Simulation summary

Calculations on MnS4Ta (space group P-6m2, No. 187) (pressure: 0.5 GPa) with rev-vdW-DF2 yield a net magnetic moment of 0.18 μB per atom.